Calculated properties

Compound, Space group, Method, Isochoric specific heat capacity (298 K) [kJ/(kg K)]
K2LiVO4, C2/m, DFT-r2SCAN, 0.779
calcium zirconium sulfide (CaZrS3), Pnma, DFT-r2SCAN, 0.499